Relaxed structures from a DFT study of interstitial Mg at the threading screw (c-type) dislocation in AlN (P63mc)

They can include metastable forms and reference structures, such as a clean host or a free molecule. Learned potentials proposed many of the starting structures, and made any amorphous part.

The defect in the dipole's cell (Al336MgN336), relaxed in r2SCAN:
673
Lattice="17.0646 -18.8737 2.4891 20.2065 18.8737 -2.4891 0 0 9.9566" pbc="T T T"
N 26.65 11.673 -1.41
N 17.384 11.678 -1.332
N 15.859 14.336 -1.342
N 20.464 11.699 -1.205
N 23.558 11.697 -1.231
N 18.924 14.412 -1.119
N 22.022 14.405 -1.06
Al 14.228 9.901 -1.012
Al 26.673 9.872 -0.861
Al 15.79 7.232 -0.807
Al 17.349 9.891 -0.758
Al 15.805 12.55 -0.834
N 20.476 17.113 -0.83
Al 25.094 7.204 -0.716
Al 23.556 9.896 -0.677
Al 25.127 12.576 -0.672
Al 18.884 7.2 -0.626
Al 21.986 7.205 -0.593
Al 20.448 9.897 -0.643
Al 18.904 12.594 -0.63
Al 22.014 12.589 -0.576
Al 17.353 15.29 -0.552
Al 17.323 4.512 -0.53
Al 23.518 4.519 -0.463
Al 20.417 4.511 -0.428
Al 20.469 15.284 -0.412
Al 18.861 1.816 -0.194
Al 21.938 1.819 -0.164
Al 24.999 1.828 -0.223
N 4.935 4.518 -0.117
Al 17.292 -0.879 0.123
Al 20.398 -0.879 0.123
Al 1.843 0.886 0.063
Al 4.924 0.885 0.078
Al 32.909 0.886 0.113
Al 36.029 0.879 0.086
N 7.991 4.629 0.096
Al 14.104 -0.924 0.216
Al 23.482 -0.875 0.181
Al 7.955 0.928 0.249
N 9.34 2.088 0.18
N 32.846 4.489 0.162
N 27.932 -2.043 0.3
Al 26.509 -0.902 0.398
N 9.601 7.223 0.411
Al 15.761 -3.583 0.511
Al 6.47 3.602 0.475
N 11.07 -4.515 0.607
Al 25.063 -3.585 0.58
N 11.159 4.521 0.597
N 11.156 9.908 0.559
N 29.775 -4.477 0.694
Al 11.061 1.499 0.684
N 29.697 4.422 0.688
Al 12.664 -3.538 0.835
Al 29.667 -1.478 0.781
Al 31.347 3.465 0.819
Al 7.985 6.361 0.813
N 12.706 7.218 0.773
Al 26.601 -6.328 0.921
Al 9.454 3.784 0.887
N 28.188 7.165 0.9
N 14.257 9.908 0.889
Al 28.066 -3.74 1.01
N 12.864 1.972 1.049
N 26.638 9.865 1.04
N 7.988 -4.496 1.058
N 31.498 -1.925 1.064
N 14.269 4.563 1.115
N 15.807 7.219 1.093
N 17.36 9.9 1.14
N 15.82 12.591 1.061
Al 11.133 -6.299 1.184
N 9.574 -1.743 1.224
N 26.564 4.516 1.19
Al 11.117 6.317 1.178
N 25.06 7.201 1.18
N 23.537 9.902 1.223
N 25.101 12.591 1.23
Al 9.574 -9.007 1.325
Al 29.741 -6.282 1.285
N 4.916 -4.48 1.344
Al 29.785 6.234 1.274
N 18.886 7.189 1.273
N 21.973 7.196 1.308
Al 12.671 9.01 1.331
N 20.445 9.902 1.257
N 18.912 12.612 1.269
N 22.005 12.606 1.324
N 17.373 15.323 1.345
N 17.323 4.481 1.369
N 23.494 4.497 1.437
Al 9.573 -3.625 1.513
N 6.448 -1.778 1.524
N 20.409 4.484 1.473
Al 28.227 8.962 1.478
Al 14.228 11.697 1.478
N 20.471 15.308 1.486
Al 8.024 -6.31 1.556
Al 31.351 -3.653 1.598
N 34.426 -1.731 1.563
N 15.744 1.751 1.605
N 27.877 1.831 1.604
Al 12.693 3.689 1.573
Al 14.227 6.353 1.592
Al 15.784 9.014 1.632
N 3.373 -1.77 1.653
N 18.839 1.776 1.706
N 21.915 1.784 1.737
N 24.932 1.8 1.675
Al 28.128 3.681 1.72
Al 26.634 6.321 1.679
Al 25.098 8.993 1.738
Al 26.66 11.643 1.672
Al 17.35 11.687 1.747
Al 15.808 14.365 1.724
Al 17.32 6.304 1.834
Al 18.889 8.994 1.813
Al 23.559 11.688 1.848
Al 6.482 -3.613 1.914
Al 15.752 3.611 1.938
Al 20.425 6.303 1.942
Al 23.529 6.312 1.901
Al 21.993 9 1.852
Al 20.451 11.693 1.872
N 17.283 -0.929 2.018
N 20.398 -0.918 2.025
N 1.831 0.928 1.962
N 4.925 0.931 1.983
N 35.988 0.939 1.978
Al 25.05 3.631 2.039
Al 18.905 14.39 1.957
Al 22.017 14.382 2.017
Al 3.374 -3.6 2.066
N 14.079 -0.978 2.136
N 23.495 -0.917 2.088
N 7.96 0.939 2.112
N 32.768 1.018 2.055
Al 18.855 3.608 2.109
Al 21.954 3.613 2.141
Al 7.901 -0.889 2.22
Al 32.804 -0.901 2.157
Al 10.684 -0.725 2.206
Al 14.113 0.948 2.209
Al 20.476 17.073 2.248
N 18.897 -14.364 2.31
N 18.862 -3.609 2.287
N 21.976 -3.605 2.32
Al 4.914 -0.91 2.325
N 26.543 -0.905 2.266
Al 35.981 -0.9 2.326
Al 29.142 0.706 2.279
N 15.778 -14.362 2.382
N 15.745 -3.621 2.406
Al 1.823 -0.905 2.351
Al 17.285 0.912 2.366
Al 20.38 0.915 2.417
Al 23.44 0.922 2.441
Al 26.377 0.923 2.416
N 10.977 0.992 2.442
N 6.488 3.626 2.381
N 17.331 -11.68 2.5
N 20.441 -11.668 2.48
N 18.881 -8.983 2.524
N 17.317 -6.299 2.504
N 20.429 -6.288 2.461
N 25.09 -3.606 2.486
N 29.582 -0.988 2.538
N 23.533 -11.632 2.609
N 15.771 -9.004 2.631
N 21.987 -8.966 2.565
N 23.544 -6.289 2.567
N 14.21 -11.683 2.675
N 14.207 -6.348 2.698
N 12.636 -3.69 2.74
Al 15.727 -1.77 2.748
Al 18.848 -1.78 2.698
Al 21.949 -1.778 2.735
Al 3.38 1.788 2.655
Al 34.428 1.788 2.701
N 9.558 3.702 2.745
N 31.302 3.668 2.737
N 8.031 6.336 2.712
Al 17.348 -15.286 2.84
Al 20.444 -15.288 2.839
N 25.103 -8.978 2.752
N 26.648 -6.305 2.822
Al 6.453 1.79 2.767
N 12.641 -9.008 2.884
Al 20.419 -4.474 2.944
N 28.178 -3.667 2.88
Al 25.035 -1.775 2.885
Al 14.25 -15.292 2.981
Al 18.892 -12.589 3.02
N 11.073 -11.706 2.985
Al 17.321 -4.48 2.986
Al 23.521 -4.474 3.044
Al 9.499 1.856 3.041
Al 4.924 4.493 2.959
Al 15.791 -12.592 3.113
Al 21.983 -12.578 3.077
Al 17.342 -9.895 3.142
Al 20.434 -9.879 3.112
Al 18.882 -7.18 3.084
Al 21.975 -7.168 3.12
N 11.086 -6.316 3.084
N 11.158 6.289 3.079
Al 23.519 -9.858 3.235
N 9.536 -9.008 3.223
Al 15.791 -7.209 3.2
N 29.782 -6.267 3.184
Al 14.239 -4.548 3.188
Al 28.131 -1.828 3.214
Al 7.985 4.532 3.229
Al 32.908 4.527 3.194
N 29.74 6.285 3.178
N 12.707 8.984 3.231
Al 14.235 -9.898 3.318
Al 25.07 -7.184 3.306
Al 26.595 -4.505 3.339
Al 12.725 -1.968 3.332
Al 31.375 1.945 3.319
Al 12.68 -12.601 3.351
N 9.432 -3.733 3.382
N 28.194 8.975 3.378
N 14.267 11.681 3.377
Al 26.635 -9.862 3.489
Al 12.68 -7.217 3.48
N 7.964 -6.34 3.457
N 31.348 -3.557 3.495
N 12.662 3.525 3.47
N 14.242 6.279 3.486
Al 9.567 7.207 3.483
N 15.806 8.983 3.531
Al 11.124 -9.92 3.62
Al 28.188 -7.171 3.605
N 28.059 3.778 3.57
N 26.59 6.346 3.578
N 25.076 9.002 3.638
Al 11.123 9.902 3.64
N 17.383 11.67 3.643
N 26.642 11.662 3.573
N 15.874 14.341 3.608
Al 11.104 -4.528 3.672
Al 11.073 4.508 3.696
N 17.338 6.274 3.733
N 18.906 8.977 3.712
N 23.555 11.702 3.748
Al 9.571 -7.225 3.842
Al 29.727 -4.482 3.777
N 6.443 -3.58 3.824
N 10.97 -1.375 3.807
N 29.618 1.405 3.842
N 15.772 3.565 3.828
Al 29.754 4.508 3.767
N 20.432 6.28 3.841
N 23.519 6.291 3.802
N 21.993 8.991 3.753
N 20.465 11.694 3.772
N 25.048 3.597 3.944
Al 12.659 7.202 3.863
N 18.934 14.397 3.858
N 22.028 14.405 3.918
N 3.358 -3.572 3.966
N 18.866 3.578 4.007
N 21.959 3.582 4.039
Al 28.218 7.189 3.968
Al 14.225 9.892 3.969
N 7.922 -0.869 4.069
N 32.88 -0.808 4.068
N 14.104 0.864 4.123
Al 26.665 9.869 4.121
Al 15.808 12.554 4.134
N 20.501 17.105 4.147
Al 7.977 -4.604 4.174
Al 9.297 -2.064 4.205
N 1.826 -0.874 4.25
N 4.905 -0.875 4.225
N 36 -0.863 4.221
Al 14.184 4.493 4.168
Al 15.767 7.198 4.171
Al 17.342 9.881 4.218
Al 31.365 -1.853 4.322
N 17.286 0.878 4.258
N 20.397 0.885 4.315
N 23.483 0.89 4.34
N 26.508 0.891 4.258
Al 12.427 1.764 4.277
Al 27.93 2.057 4.327
Al 26.583 4.614 4.309
Al 25.076 7.229 4.267
Al 20.444 9.894 4.335
Al 23.549 9.903 4.303
Al 18.906 12.584 4.347
Al 25.127 12.579 4.307
Al 4.915 -4.506 4.422
Al 17.295 4.5 4.446
Al 18.874 7.193 4.351
Al 21.979 7.204 4.387
Al 22.013 12.59 4.403
Al 17.367 15.271 4.427
Al 23.512 4.517 4.514
N 15.796 -1.826 4.643
N 18.881 -1.808 4.597
N 21.993 -1.802 4.636
Al 34.418 -1.789 4.623
N 3.42 1.818 4.554
Al 15.684 1.806 4.623
N 34.537 1.86 4.583
Al 20.409 4.506 4.55
Al 20.476 15.279 4.565
N 17.339 -15.25 4.739
N 20.448 -15.255 4.739
Al 3.371 -1.807 4.738
Al 6.451 -1.811 4.661
N 6.547 1.815 4.669
N 20.439 -4.491 4.845
N 25.13 -1.795 4.789
Al 18.834 1.813 4.777
Al 21.94 1.821 4.822
Al 25.025 1.835 4.8
N 14.224 -15.235 4.872
N 18.894 -12.569 4.92
N 17.329 -4.505 4.885
N 23.562 -4.487 4.948
N 9.727 1.862 4.899
N 4.962 4.509 4.861
N 15.779 -12.565 5.011
N 21.999 -12.561 4.978
N 17.339 -9.89 5.041
N 20.445 -9.873 5.013
N 18.888 -7.188 4.984
N 21.999 -7.175 5.021
Al 1.864 0.89 5.038
Al 36.059 0.899 5.042
Al 17.347 -17.081 5.139
N 23.549 -9.863 5.134
N 15.792 -7.228 5.098
N 14.266 -4.622 5.083
N 28.309 -1.805 5.098
Al 17.333 -0.881 5.091
Al 20.426 -0.878 5.103
Al 4.966 0.883 5.067
N 31.662 2.129 5.139
N 8.072 4.524 5.119
N 32.952 4.65 5.09
N 12.661 -12.539 5.238
N 14.218 -9.879 5.215
N 25.111 -7.187 5.203
N 26.674 -4.502 5.229
N 12.911 -2.085 5.166
Al 14.296 -0.927 5.242
Al 23.537 -0.869 5.17
Al 8.154 0.923 5.176
Al 33.055 0.95 5.172
Al 26.706 -0.869 5.322
Al 18.897 -14.387 5.388
N 26.669 -9.875 5.388
N 12.652 -7.217 5.382
Al 18.883 -3.575 5.366
Al 21.986 -3.57 5.398
N 9.615 7.21 5.38
Al 15.797 -14.388 5.465
N 11.095 -9.902 5.521
N 28.232 -7.188 5.503
Al 20.435 -6.269 5.54
Al 15.786 -3.598 5.472
Al 6.496 3.585 5.471
N 11.157 9.898 5.539
Al 17.348 -11.691 5.579
Al 20.44 -11.679 5.559
Al 18.891 -8.98 5.602
Al 21.983 -8.965 5.646
Al 17.341 -6.285 5.578
Al 23.538 -6.266 5.648
N 11.092 -4.517 5.571
Al 25.092 -3.563 5.579
N 11.181 4.513 5.589
Al 14.245 -11.678 5.744
Al 23.522 -11.659 5.697
Al 15.802 -9.004 5.71
N 9.542 -7.215 5.742
N 29.806 -4.498 5.67
Al 11.185 -1.506 5.661
Al 29.94 1.538 5.669
N 29.742 4.495 5.659
Al 25.084 -8.973 5.831
Al 14.269 -6.357 5.79
Al 9.589 3.533 5.809
Al 8.027 6.303 5.783
N 12.703 7.203 5.759
Al 26.639 -6.282 5.895
Al 12.798 -3.783 5.87
Al 28.196 -3.543 5.911
Al 31.48 3.829 5.86
N 28.187 7.191 5.872
N 14.259 9.892 5.867
Al 12.682 -9.007 5.961
N 9.381 -1.972 6.018
N 26.647 9.891 6.022
N 15.847 12.546 6.033
Al 11.13 -11.695 6.07
Al 11.132 -6.316 6.149
N 7.975 -4.562 6.078
N 14.257 4.492 6.05
N 15.801 7.195 6.066
N 17.366 9.879 6.116
N 31.479 -1.867 6.169
N 12.671 1.737 6.219
N 28.11 1.901 6.164
N 26.594 4.539 6.206
Al 11.115 6.295 6.168
N 25.07 7.209 6.166
N 20.451 9.897 6.236
N 23.542 9.906 6.203
N 18.923 12.599 6.249
N 25.113 12.603 6.206
Al 9.578 -9.007 6.3
Al 29.741 -6.278 6.271
N 4.916 -4.474 6.322
N 17.326 4.483 6.348
Al 29.777 6.281 6.264
N 18.891 7.183 6.251
N 21.981 7.192 6.287
Al 12.673 8.998 6.309
N 22.014 12.606 6.303
N 17.394 15.297 6.337
N 23.517 4.483 6.413
Al 14.239 11.681 6.448
Al 9.551 -3.69 6.542
N 34.483 -1.775 6.516
N 15.799 1.78 6.527
Al 12.673 3.62 6.503
N 20.423 4.48 6.45
Al 14.222 6.306 6.544
Al 28.23 8.982 6.458
N 20.486 15.304 6.465
Al 8.018 -6.35 6.559
Al 31.357 -3.66 6.552
N 3.394 -1.768 6.639
N 6.498 -1.75 6.557
Mg 29.761 -1.006 6.61
Al 15.783 8.996 6.605
N 18.871 1.778 6.677
N 21.972 1.78 6.718
N 25.096 1.77 6.691
Al 28.162 3.636 6.668
Al 26.649 6.336 6.676
Al 25.107 9.005 6.719
Al 17.366 11.661 6.725
Al 26.683 11.679 6.651
Al 15.851 14.299 6.713
Al 17.323 6.302 6.812
Al 18.896 8.986 6.791
Al 22 8.998 6.83
Al 23.571 11.694 6.826
Al 6.489 -3.608 6.894
N 1.88 0.928 6.938
N 36.099 0.936 6.941
Al 15.761 3.614 6.915
Al 20.432 6.299 6.92
Al 23.539 6.306 6.877
Al 20.462 11.689 6.851
Al 18.924 14.379 6.936
N 17.39 -17.044 7.032
Al 3.38 -3.598 7.048
N 17.333 -0.927 6.996
N 20.436 -0.917 7.003
N 4.979 0.932 6.961
N 33.174 0.923 7.005
Al 25.082 3.622 7.022
Al 22.032 14.382 6.995
N 14.291 -0.942 7.108
N 23.561 -0.917 7.064
Al 32.93 -0.904 7.137
N 8.178 0.979 7.096
Al 18.866 3.608 7.083
Al 21.972 3.611 7.122
Al 8.129 -0.947 7.168
Al 11.573 0.706 7.199
N 30.345 0.808 7.224
Al 14.35 0.886 7.219
Al 20.496 17.071 7.224
N 18.913 -14.363 7.288
N 18.882 -3.606 7.266
N 21.996 -3.602 7.297
Al 1.845 -0.905 7.329
Al 4.954 -0.908 7.309
N 26.781 -0.932 7.252
Al 36.014 -0.903 7.294
Al 17.331 0.914 7.339
Al 26.727 0.979 7.35
N 15.806 -14.349 7.365
N 20.44 -6.288 7.439
N 15.77 -3.622 7.378
N 11.265 -1.011 7.429
Al 20.418 0.917 7.391
Al 23.529 0.923 7.411
N 6.512 3.623 7.366
N 17.346 -11.673 7.478
N 20.455 -11.672 7.459
N 18.89 -8.982 7.502
N 21.999 -8.973 7.545
N 17.33 -6.298 7.48
N 23.555 -6.284 7.547
N 25.119 -3.594 7.473
N 23.559 -11.663 7.593
N 14.242 -11.632 7.644
N 15.785 -8.987 7.609
Al 3.419 1.788 7.631
N 25.11 -8.984 7.728
N 14.224 -6.331 7.691
N 12.694 -3.705 7.729
Al 18.881 -1.778 7.679
Al 21.988 -1.772 7.71
Al 6.531 1.772 7.702
Al 34.605 1.792 7.722
Al 31.712 1.883 7.735
N 9.618 3.687 7.714
N 31.382 3.72 7.712
N 8.045 6.347 7.674
Al 17.365 -15.284 7.82
Al 20.462 -15.289 7.816
N 26.664 -6.312 7.787
N 28.242 -3.638 7.821
Al 15.802 -1.786 7.769
Al 25.12 -1.745 7.831
Al 14.268 -15.262 7.944
N 12.648 -8.991 7.863
Al 20.435 -4.472 7.922
Al 4.939 4.487 7.941
Al 18.902 -12.588 7.998
N 11.089 -11.676 7.978
Al 17.337 -4.482 7.96
Al 23.539 -4.465 8.026
Al 12.753 -1.861 8.034
Al 15.804 -12.576 8.085
Al 21.996 -12.587 8.059
Al 17.35 -9.889 8.121
Al 20.442 -9.881 8.091
Al 18.89 -7.18 8.062
Al 21.986 -7.17 8.098
N 11.091 -6.289 8.05
N 11.162 6.312 8.069
Al 23.533 -9.876 8.211
N 9.539 -8.983 8.202
Al 15.805 -7.199 8.187
N 29.781 -6.289 8.174
Al 14.27 -4.53 8.215
Al 8.015 4.547 8.158
Al 32.947 4.532 8.229
N 29.728 6.237 8.166
N 12.71 8.998 8.208
Al 12.731 -12.512 8.342
Al 14.251 -9.867 8.299
Al 25.08 -7.186 8.276
Al 26.631 -4.51 8.269
Al 9.53 1.966 8.304
N 14.267 11.688 8.349
N 31.435 -3.717 8.434
N 9.585 -3.53 8.439
Al 28.13 -1.92 8.45
N 12.815 3.728 8.372
N 14.282 6.336 8.445
N 28.196 8.961 8.358
Al 26.637 -9.876 8.465
Al 12.684 -7.201 8.454
N 8.004 -6.28 8.454
Al 9.569 7.212 8.466
N 15.816 9.004 8.506
Al 11.127 -9.894 8.604
Al 28.188 -7.182 8.588
N 28.107 3.513 8.576
N 26.619 6.289 8.569
N 25.088 8.989 8.616
Al 11.123 9.9 8.618
Al 11.175 -4.509 8.67
Al 29.77 -4.5 8.745
Al 29.775 4.428 8.745
Al 11.145 4.526 8.656
N 17.349 6.286 8.714
N 18.91 8.982 8.691
N 21.997 8.992 8.73
Al 9.588 -7.202 8.833
N 6.474 -3.564 8.785
N 29.899 -1.27 8.809
N 11.281 1.363 8.792
N 15.801 3.579 8.825
N 20.438 6.283 8.819
N 23.524 6.287 8.775
Al 12.676 7.219 8.829
N 3.377 -3.572 8.947
N 25.039 3.585 8.915
N 32.98 -0.865 9.017
Al 30.022 0.603 8.997
N 18.881 3.58 8.982
N 21.963 3.584 9.02
Al 28.225 7.17 8.959
Al 8.058 -4.493 9.132
N 8.14 -0.864 9.082
N 14.328 0.865 9.066
Al 31.552 -2.007 9.176
Al 9.812 -1.765 9.235
N 1.847 -0.876 9.228
N 4.96 -0.874 9.202
N 36.026 -0.87 9.197
N 17.338 0.878 9.238
Al 12.951 2.061 9.194
Al 14.266 4.602 9.168
N 20.404 0.882 9.287
N 23.465 0.877 9.3
N 26.503 0.852 9.273
Al 26.63 4.516 9.258
Al 4.945 -4.494 9.398
N 3.388 1.819 9.529
Al 6.558 -1.803 9.576
N 18.846 -1.808 9.579
N 21.952 -1.809 9.608
Al 34.462 -1.801 9.614
N 6.463 1.831 9.597
N 31.384 1.784 9.648
N 34.476 1.82 9.622
N 20.466 -15.255 9.716
N 17.361 -15.249 9.722
Al 3.405 -1.805 9.709
N 15.714 -1.812 9.671
N 25.033 -1.822 9.724
Al 15.791 1.812 9.666
Al 28.011 1.806 9.683
N 20.421 -4.493 9.822
N 14.254 -15.24 9.853
N 18.897 -12.565 9.898
N 17.302 -4.498 9.863
N 23.533 -4.5 9.925
N 12.536 -1.864 9.891
N 15.785 -12.556 9.985
N 22.004 -12.567 9.958
N 17.332 -9.878 10.02
N 20.441 -9.874 9.991
N 18.876 -7.184 9.963
N 21.987 -7.18 9.997
Al 17.409 -17.082 10.122
N 23.543 -9.87 10.108
N 15.767 -7.197 10.084
N 14.186 -4.523 10.105
N 12.682 -12.538 10.242
N 14.216 -9.871 10.198
N 25.088 -7.213 10.175
N 26.606 -4.592 10.167
Al 18.864 -3.575 10.343
Al 15.817 -14.375 10.437
Al 18.912 -14.383 10.367
N 26.667 -9.874 10.367
N 12.636 -7.209 10.353
Al 21.966 -3.574 10.375
Al 20.443 -11.679 10.537
N 11.089 -9.908 10.502
N 28.222 -7.19 10.49
Al 20.426 -6.27 10.517
Al 17.35 -11.683 10.557
Al 18.887 -8.977 10.58
Al 21.979 -8.968 10.622
Al 17.329 -6.277 10.562
Al 23.524 -6.276 10.622
Al 14.257 -11.668 10.736
Al 23.527 -11.663 10.666
Al 15.793 -8.985 10.691
N 9.544 -7.21 10.73
Al 25.073 -8.987 10.808
Al 14.226 -6.303 10.763
Al 12.676 -9.001 10.94
Al 11.122 -11.711 11.046
N 17.36 -17.053 12.022
